DFT results

According to r2SCAN meta-GGA, LiCuCl2 (R-3m) (at 12 GPa) has a calculated smallest direct gap of 3.239 eV.